Calculated properties

- Ge vacancy near the SiO2/Si0.75Ge0.25(001) interface (Si0.75Ge0.25 strained to Si), d_int = 7.7 Å in Si0.75Ge0.25 (interface #1), 1NN shell: 1 Ge, 3 Si: r2SCAN (remark: one site in one model; not converged with the cell's size; the same calculation in HSE06 missed its lab check) transition level above valence band of Si0.75Ge0.25 (0/-1) 0.19 eV, transition level above valence band of Si0.75Ge0.25 (-1/-2) 0.45 eV
- O vacancy with added 2 H near the interface of HfO2/SiO2 on Si0.75Ge0.25(001) strained to Si, in amorphous SiO2 on top of Si0.75Ge0.25(001), 0.1 Å away from their boundary, interface 1: r2SCAN (remark: one site in one model; one charge is only metastable; the passivant doesn't stay bonded at the defect; its depth differs with its charge; the same calculation in HSE06 missed its lab check) transition level above valence band of Si0.75Ge0.25 (+2/+1) -0.24 eV, transition level above valence band of Si0.75Ge0.25 (+2/0) -1.52 eV